formula & system & method & remark & core-level Zn 2p binding-energy shift (relative to its element's mean in the defect-free film) [eV] \\
\hline
low-density amorphous InGaZnO₄ (4.75 g/cm³) & Zn atom (with a share of the trapped electrons; neighbours O at 1.91 Å; nearest metal Zn at 2.35 Å; 4.54 Å from the defect) at an O vacancy holding one H (charge -1; as H on metal; the missing O was bonded to 1 In, 2 Ga and 1 Zn; nearest metals Ga at 1.9 Å, Ga at 2.2 Å, In at 2.3 Å, Ga at 2.9 Å and Zn at 3.0 Å) & LAK ΔSCF on r²SCAN geometries & not checked against measurements; a learned potential made the glass; metals trap two of the electrons, and in HSE06 such forms are almost never as stable as charge +1; without the cell's charged background, about 0.2 eV higher per unit of positive charge & 0.42 \\